Simulation summary

baddeleyite (ZrO2), C_{O}–Cl_{O} center, charge -2, spin 1/2, on the O site with 4 Zr at a mean 2.21 Å and the O site with 3 Zr at a mean 2.09 Å, about C1 symmetry, nucleus: Zr with 7 O at 2.06 to 2.29 Å, 5.55 Å from the atom with the most spin
functional: DD-PBE0 on HSE06 geometries
remark: hardly checked against measurements for such a metal; much of the isotropic part may be the PAW potential's error; the isotropic part is numerically unsure by about 3 MHz; the orbital term is left out, and may be large; the isotropic part lacks core polarization
isotropic component of the ⁹¹Zr hyperfine tensor: -5.66 MHz